Simulation summary

Hf3S2SeTe3 in Cm, no. 8, Bi incorporated on the Hf sublattice (Bi_Hf) (next to 2 S, 1 Se and 3 Te), 1 in 9 by PET-OMAD-S (machine-learned potential) (remark: doubtful: it includes the strain energy of another functional's geometry) => substitution energy E_sub 3.06 eV
AgAu4Ba2Ga3 in P-4m2, no. 115, Ge incorporated on the Ga sublattice (Ge_Ga) (4-fold site), 1 in 12 by r2SCAN meta-GGA => density of states within about 0.4 eV of the Fermi energy 0.461 states/eV per atom
O4SrW in C2/c, no. 15, Ge incorporated on the W sublattice (Ge_W), 1 in 4 by HSE06 hybrid DFT => calculated largest energy gap near the Fermi level 3.630 eV, calculated HOMO-LUMO gap 1.724 eV, total magnetic moment per cell 2 Bohr magnetons, largest on-site spin moment 0.678 Bohr magnetons
Pd3Au3Cu2 in Immm, (100) surface, 9.8 Å film by r2SCAN meta-GGA => surface energy γ 1.57 J/m2
AlO8W3 in P-1, no. 2, S incorporated on the O sublattice (S_O) (site 2 of 8), 1 in 32 by r2SCAN meta-GGA => density of states within about 0.4 eV of the Fermi energy 0.289 states/eV per atom
N4NbTiZr2 in P-6m2, no. 187 by GGA-PBEsol => density of states within about 0.4 eV of the Fermi energy 0.370 states/eV per atom
CrPd6V in P4/mmm, no. 123, neutral Cr-on-Pd antisite (Cr_Pd) (next to 4 Cr and 8 Pd), 32-atom cell by GGA-PBEsol => average outward breathing displacement of the defect's nearest neighbours -0.007 angstrom, maximum host-atom displacement Δr_max 0.076 angstrom
monoclinic Pt3Si, Au incorporated on the Pt sublattice (Au_Pt) (site 1 of 3), 1 in 24 by GAM => density of states within about 0.4 eV of the Fermi energy 0.320 states/eV per atom
GeIr2La in I4_1/amd, no. 141, Si incorporated on the Ge sublattice (Si_Ge), 25% Si by HSE06 hybrid DFT => density of states within about 0.4 eV of the Fermi energy 0.285 states/eV per atom
Al7Ti in C2/m, no. 12, neutral native Ti interstitial (Ti_i), 32-atom cell by HSEsol => density of states within about 0.4 eV of the Fermi energy 0.374 states/eV per atom
CoHfInNi in F-43m, no. 216, Fe incorporated on the Ni sublattice (Fe_Ni), 1 in 8 by HSE06 hybrid DFT => density of states within about 0.4 eV of the Fermi energy 0.313 states/eV per atom, DOS spin polarization near EF 10.90 %, total magnetic moment per cell 14.75 Bohr magnetons, largest on-site spin moment 2.259 Bohr magnetons
η2-AlCu, In incorporated on the Cu sublattice (In_Cu) (site 3 of 3), 1 in 15 by r2SCAN+SOC (remark: doubtful: it includes the strain energy of another functional's geometry) => substitution energy E_sub 2.19 eV